At the r2SCAN+rVV10 level, a 3-layer stack of MoSe2 in AbA CaC AbA stacking (sites lettered from the bottom, anions in capitals) (remark: not checked against measurements) shows a projected weight of the lowest-energy conduction band state on layer 2 from the bottom of 56 % and a projected weight of the lowest-energy conduction band state on layer 3 from the bottom of 22 %.
According to rev-vdW-DF2 with spin-orbit coupling, a WSe₂-on-WSe₂-on-MoSe₂ trilayer whose layers occupy AbA, BaB and AbA sites (anion positions in capital letters, lowest plane first, strained to remove the lattice mismatch) (remark: not checked against measurements) has a projected weight of the lowest-energy conduction band state on layer 2 from the bottom of 43 % and a projected weight of the lowest-energy conduction band state on layer 3 from the bottom of 9 %.
According to r2SCAN+rVV10, a WS₂/MoS₂/WS₂ trilayer with AbA BaB AbA stacking (anion positions in capital letters, lowest plane first, strained to remove the lattice mismatch) (remark: not checked against measurements) has a projected weight of the lowest-energy conduction band state on layer 2 from the bottom of 100 % and a projected weight of the lowest-energy conduction band state on layer 3 from the bottom of 0.00 %.
According to rev-vdW-DF2 with spin-orbit coupling, a stack of α-In2Se3 (fourfold side down), α-In2Se3 (fourfold side up) and α-In2Se3 (fourfold side down) (bottom to top) in AbBcA CaBbC AbBcA stacking (stacking listed bottom to top, anions in uppercase) (remark: not checked against measurements) has a projected weight of the lowest-energy conduction band state on layer 2 from the bottom of 42 % and a projected weight of the lowest-energy conduction band state on layer 3 from the bottom of 40 %.
At the HSE06 on r2SCAN+rVV10 geometries level, a van der Waals stack of 3 MoS₂ monolayers in AbA/BcB/AbA registry (stacking listed bottom to top, anions in uppercase) (remark: not checked against measurements) shows a projected weight of the lowest-energy conduction band state on layer 2 from the bottom of 0.00 % and a projected weight of the lowest-energy conduction band state on layer 3 from the bottom of 50 %.
At the HSE06 on r2SCAN+rVV10 geometries level, a 3-layer stack of InSe in AbbA BccB AbbA stacking (stacking listed bottom to top, anions in uppercase) (remark: not checked against measurements) shows a projected weight of the lowest-energy conduction band state on layer 2 from the bottom of 42 % and a projected weight of the lowest-energy conduction band state on layer 3 from the bottom of 29 %.
According to r2SCAN+rVV10, a 3-layer stack of WS2 in AbA BaB AbA stacking (sites lettered from the bottom, anions in capitals) (remark: not checked against measurements) has a projected weight of the lowest-energy conduction band state on layer 2 from the bottom of 50 % and a projected weight of the lowest-energy conduction band state on layer 3 from the bottom of 25 %.
According to r2SCAN+rVV10, a 3-layer stack of GaSe in AbbA CaaC AccA stacking (sites lettered from the bottom, anions in capitals) (remark: not checked against measurements) has a projected weight of the lowest-energy conduction band state on layer 2 from the bottom of 41 % and a projected weight of the lowest-energy conduction band state on layer 3 from the bottom of 30 %.